| Formula | Space group | Case | Theory | Result |
|---|---|---|---|---|
| BaPdN | P42/mmc, No. 131 | O_N, substituted fraction x = 1/8 | vdW-DF-cx | electronic DOS in a window of about ±0.4 eV centered on the Fermi energy 0.476 states/eV per atom |
| Pt4CuAl3(100) surface | Fmmm, No. 69 | 7.9-Å-thick slab | DFT (r2SCAN) | average nearest-neighbor distance 2.527 Å; film thickness measured between the outermost atomic centers 6.279 Å; minimum nearest-neighbour distance 2.458 Å |
| TiCrIr6 | P4/mmm, No. 123 | V_Cr^0, calculated in a cell of 32 atoms | DFT-PBEsol | electronic DOS in a window of about ±0.4 eV centered on the Fermi energy 0.782 states/eV per atom; net spin magnetisation per cell 0.000 Bohr magnetons; maximum spin magnetic moment on a single atom 0.000 Bohr magnetons |
| MgSiPAs(010) surface | Cc, No. 9 | 12.4-Å-thick slab | mTASK | electron affinity χ 3.8 eV |
| La2PtAs2 | P63/mmc | (10-10) surface, 3.8 Å film | DFT-PBEsol | electron affinity χ 2.8 eV |
| Li2LaBiSe4 | P2/m, No. 10 | Sb_Se (next to 2 Bi, 1 La and 3 Li), substituted fraction x = 1/16 | DFT (r2SCAN) | ΔE_sub 2.4 eV |
| Rh3Sn | Pm-3m, No. 221 | Sb_Sn, substituted fraction x = 1/8 | hybrid DFT (HSE06) | electronic DOS in a window of about ±0.4 eV centered on the Fermi energy 0.557 states/eV per atom |
| Hf2AlSi2(100) surface | Immm, No. 71 | 7.7-Å-thick slab | HISS | electronic DOS in a window of about ±0.2 eV centered on the Fermi energy 0.360 states/eV per atom |
| WMo2O8 | - | sheet | DFT-PBEsol | electronic DOS in a window of about ±0.4 eV centered on the Fermi energy 0.278 states/eV per atom |
| CrIr3 | Pm-3m, No. 221 | - | HSE03 | electronic DOS in a window of about ±0.4 eV centered on the Fermi energy 0.557 states/eV per atom; DOS spin polarization near E_F 33.89 %; maximum spin magnetic moment on a single atom 2.891 Bohr magnetons |
| Sn2SiGe3 | I-4m2, No. 119 | - | DFT-PBEsol | min. optical phonon freq. at Γ (imag. as negative) 49.09 cm-1 |
| BaCo2N2(101) surface | I4/mcm, No. 140 | 10.0-Å-thick slab | vdW-DF2 | electronic DOS in a window of about ±0.2 eV centered on the Fermi energy 0.496 states/eV per atom |